Task: estimate the hybrid DFT (HSE06) result for a P-for-O substitution (P(O)) (3-fold site) in β-B2O3 (1 in 18).
Answer: unit cell dimension a 7.837 angstrom, unit-cell edge length b 4.710 angstrom, lattice parameter c 4.241 angstrom, doped-site bond distance d_avg, averaged over the 3 nearest neighbours 1.853 angstrom and relative change in mean atomic volume 5.215 %

Q: What does DFT (r2SCAN) give for a Ba-for-Sr substitution (Ba(Sr)) in orthorhombic Sr2CaPd4In3 (C222) (1 in 6)?
A: The unit cell dimension a is 6.681 angstrom, the unit-cell edge length b is 6.730 angstrom, the lattice parameter c is 10.97 angstrom, the doped-site bond distance d_avg, averaged over the 17 nearest neighbours is 3.652 angstrom and the relative change in mean atomic volume is 0.800 %.

Task: estimate the DFT (r2SCAN) result for monoclinic Pt7PdGe3Si5 (Pm).
Answer: unit cell dimension a 8.297 angstrom, unit-cell edge length b 3.616 angstrom and lattice parameter c 8.312 angstrom

Task: estimate the DFT (r2SCAN) result for Ni substituting for Zn (site 1 of 4) in Ti3NbZn8 (P3m1) (1 in 24).
Answer: unit cell dimension a 5.018 angstrom, lattice parameter c 8.063 angstrom, doped-site bond distance d_avg, averaged over the 6 nearest neighbours 2.464 angstrom and relative change in mean atomic volume -0.686 %